First-principles data

formula & symmetry & method & remark & result \\
\hline
orthorhombic MgHf$_{5}$Pd$_{6}$ & Immm & r2SCAN & - & interband ε2 (0.5 eV) 107; interband ε2 (0.75 eV) 54; interband ε2 (1 eV) 33; interband ε2 (1.25 eV) 20; interband ε2 (1.5 eV) 14; interband ε2 (2 eV) 8.6 \\
tetragonal TiZnSb & P4/nmm & r2SCAN & metallic, and in good metals electrons carry most of the heat & bulk over shear modulus 1.68; longitudinal sound speed 4.82 km/s; transverse sound speed 2.77 km/s; mean sound speed 3.08 km/s; Debye temperature 343 K; minimum lattice thermal conductivity 0.81 W/(m K) \\
Zr3Br2Cl4 & P3m1 & r2SCAN+rVV10 & - & distance to the next valence band 0.37 eV \\
tetragonal LaMnCuC & P4/nmm & r2SCAN & - & volume 15.7 Å³ per atom \\
CeCl6F2 & P-1, #2 & r2SCAN+rVV10 & - & energy above hull 75 meV/atom; cohesive energy 3.33 eV/atom; density 3.02 g/cm³ \\
hexagonal MgNi$_{2}$Zn$_{3}$ & P6/mmm & r2SCAN & - & unscreened plasma energy of free electrons 4.85 eV; least unscreened plasma energy over polarisations 3.93 eV; lowest plasmon 13.04 eV; plasmonic quality −ε1/ε2 at 633 nm 0.06; sunlight absorbed by an opaque piece 37 %; daylight through a 10 nm film 29 % \\
monoclinic CsCN$_{5}$ & P2$_{1}$/c & r2SCAN & - & calculated band gap 2.41 eV \\
cubic potassium metaantimonate (KSbO$_{3}$) & Fd$\bar{3}$m & r2SCAN + SOC & - & valence spin splitting 0.00 meV; valence spin splitting coefficient α 0.00 eV Å; conduction spin splitting 0.00 meV; conduction spin splitting coefficient α 0.00 eV Å \\
Ba2LaRuO6 & R-3 & r2SCAN & - & mean electron mass 1.10 electron masses \\
triclinic PbCu$_{2}$TeO$_{6}$ & P1 & HSE06 & - & calculated least direct gap 2.81 eV; calculated band gap with spin-orbit coupling 2.80 eV \\
triclinic C$_{13}$H$_{14}$O$_{2}$S$_{2}$ & P$\bar{1}$ & r2SCAN+rVV10 & - & electron density of states mass 6.7 m_e; effective density of conduction states at 300 K 4.4e+20 per cm³; distance to the next conduction band 0.09 eV; hole mass 13 m_e; hole density of states mass 7.8 m_e; effective density of valence states at 300 K 5.5e+20 per cm³ \\
trigonal Mg$_{6}$Rh$_{2}$Cu & P$\bar{3}$m1 & r2SCAN & - & reflectance (450 nm) 56 %; reflectance (550 nm) 51 %; reflectance (633 nm) 53 %; reflectance (650 nm) 54 % \\
monoclinic NaTl$_{3}$Pa$_{2}$Te$_{6}$ & C2/m & r2SCAN+rVV10 & - & electrons per atom (filled shells, Tl 6s) 1.9; band centre from the valence band top (filled shells, Tl 6s) -5.11 eV; electrons per atom (filled shells, Tl 6p) 1.0; electrons per atom (filled shells, Pa 6d) 2.5; electrons per atom (filled shells, Pa 5f) 1.8; band centre from the valence band top (filled shells, Pa 5f) -0.65 eV \\
tetragonal Sr$_{2}$Mn$_{2}$OSe$_{2}$F$_{2}$ & I4/mmm & r2SCAN & - & bulk modulus 69 GPa \\
monoclinic Zr$_{2}$Nb$_{2}$C$_{3}$ & C2/m & r2SCAN & - & shear modulus 140 GPa; Young's modulus 343 GPa; Poisson ratio 0.22; density 6.95 g/cm³; hydrostatic bulk modulus 205 GPa; universal anisotropy index 0.18 \\
monoclinic Ti$_{2}$V$_{4}$As$_{3}$N$_{3}$ & C2/c & r2SCAN & - & field gradient Vzz (Ti) -0.17 ×10²¹ V/m²; field gradient's asymmetry (Ti) 0.08; quadrupole coupling size (Ti) 1.04 MHz; highest NQR line (Ti) 0.222 MHz \\
tetragonal Zr$_{4}$SnSi & P4/mcc & r2SCAN & - & volume 21.2 Å³ per atom \\
Ca6Sn2NSe & Fm-3m & r2SCAN+rVV10 & - & interband ε2 (3 eV) 12; interband ε2 (5 eV) 4.6 \\
PbB2S4 & P21/c & r2SCAN & - & electrons per atom (filled shells, Pb 6s) 2.0; band centre from the valence band top (filled shells, Pb 6s) -7.10 eV; electrons per atom (filled shells, Pb 6p) 1.4; electrons per atom (filled shells, B 2p) 2.3; electrons per atom (filled shells, S 3p) 4.4; band centre from the valence band top (filled shells, S 3p) -2.95 eV \\
tetragonal Hf$_{3}$TiRu$_{2}$ & P4/mmm & r2SCAN & - & quadrupole coupling size (Ru) 28.2 MHz; highest NQR line (Ru) 8.46 MHz \\
RbYbFeSe3 & Cmcm & r2SCAN+rVV10 & - & electrons per atom (filled shells, Rb 4p) 6.0; band centre from the valence band top (filled shells, Rb 4p) -11.46 eV; electrons per atom (filled shells, Yb 5d) 1.9; electrons per atom (filled shells, Yb 4f) 13.6; band centre from the valence band top (filled shells, Yb 4f) -0.53 eV; electrons per atom (filled shells, Fe 3d) 6.3 \\
triclinic Ti$_{2}$NbZn$_{2}$ & P$\bar{1}$ & r2SCAN & - & mean Bader basin volume (Ti) 12.2 Å³; mean Bader basin volume (Nb) 20.3 Å³; mean Bader basin volume (Zn) 17.4 Å³ \\
SrSb2Se4 & Cmcm & HSE06 & - & calculated band gap 0.46 eV \\
tetragonal BPSe$_{4}$ & I$\bar{4}$ & r2SCAN & - & mean electron mass 1.00 electron masses \\
tetragonal LaRhGeF & P4/nmm & r2SCAN & - & calculated band gap 0.00 eV \\
tetragonal NaIrAs & P4/nmm & r2SCAN & - & energy of formation -0.43 eV per atom \\
monoclinic Fr$_{3}$NpCl$_{6}$ & C2/m & r2SCAN+U & - & net moment 0.40 μB per atom \\
monoclinic InTiI$_{4}$ & C2/m & r2SCAN+U+rVV10 & - & mean electron mass 4.50 electron masses \\
hexagonal Sm$_{5}$Si$_{3}$C & P6$_{3}$/mcm & r2SCAN & - & mean Bader basin volume (Sm) 19.9 Å³; mean Bader basin volume (Si) 32.9 Å³; mean Bader basin volume (C) 17.4 Å³ \\
orthorhombic Mg$_{5}$PdAg$_{6}$ & Immm & r2SCAN & - & states at the Fermi level per eV per atom of its element (Pd 4d) 0.17; states at the Fermi level per eV per atom of its element (Ag 4d) 0.029 \\
Cs2RbOF & Cmcm & r2SCAN+rVV10 & - & volume 27.3 Å³ per atom \\
tetragonal Cs$_{4}$Mn$_{2}$PdF$_{12}$ & I4$_{1}$/amd & r2SCAN+U shifted to the HSE06 gap & - & refractive index at long wavelengths 1.59; electronic permittivity 2.52; refractive index at 589 nm 1.61; birefringence at long wavelengths 0.022; birefringence at 589 nm 0.024; Abbe number 30 \\